First-principles data

Within r2SCAN+SOC, AgCu₅(110) surface in P4/mmm (slab thickness = 3.7 Å) (remark: doubtful: it includes the strain energy of another functional's geometry) is found to have an E_surf of 1.51 J/m2.